Within HSE06+SOC, holes in RbClO4 (space group Pnma) (remark: The holes are so heavy that they may hop rather than move in bands, which the calculation assumes) is found to have a 300 K Seebeck coefficient when doped to 1e+18 carriers per cubic centimeter of 832 uV/K, a 300 K Seebeck coefficient when doped to 1e+19 carriers per cubic centimeter of 634 uV/K, a 300 K Seebeck coefficient when doped to 1e+20 carriers per cubic centimeter of 436 uV/K and a 300 K Seebeck coefficient when doped to 1e+21 carriers per cubic centimeter of 240 uV/K.
Within r2SCAN+SOC, electrons in hexagonal Dy(OH)3 (space group P63/m) is found to have a 300 K Seebeck coefficient when doped to 1e+18 carriers per cubic centimeter of -422 uV/K, a 300 K Seebeck coefficient when doped to 1e+19 carriers per cubic centimeter of -230 uV/K and a 300 K Seebeck coefficient when doped to 1e+20 carriers per cubic centimeter of -78 uV/K.
P-type carriers in PbSb2O6-type calcium metaantimonate was studied in HSE06+SOC (remark: The holes are so heavy that they may hop rather than move in bands, which the calculation assumes), where its 300 K Seebeck coefficient when doped to 1e+18 carriers per cubic centimeter equals 761 uV/K, its 300 K Seebeck coefficient when doped to 1e+19 carriers per cubic centimeter equals 563 uV/K, its 300 K Seebeck coefficient when doped to 1e+20 carriers per cubic centimeter equals 367 uV/K and its 300 K Seebeck coefficient when doped to 1e+21 carriers per cubic centimeter equals 190 uV/K.
Within r2SCAN+SOC, p-type carriers in Cu₂HgSnSeS₃ (space group Cm) (remark: The undoped crystal's own electrons and holes change the coefficient by 10 μV/K or more up to 10¹⁹ per cm³ at 300 K, up to 10²⁰ at 600 K and up to 10²⁰ at 900 K, and the second set's often at heavier doping and lower temperature too. Those values, of which some even have their sign reversed, hang on the gap, and on giving electrons and holes the same relaxation time. r2SCAN usually makes a gap too narrow. HSE06 gives these bands a gap of 0.62 eV) is found to have a 300 K Seebeck coefficient when doped to 1e+18 carriers per cubic centimeter of -50 uV/K, a 300 K Seebeck coefficient when doped to 1e+19 carriers per cubic centimeter of 172 uV/K, a 300 K Seebeck coefficient when doped to 1e+20 carriers per cubic centimeter of 200 uV/K and a 300 K Seebeck coefficient when doped to 1e+21 carriers per cubic centimeter of 68 uV/K.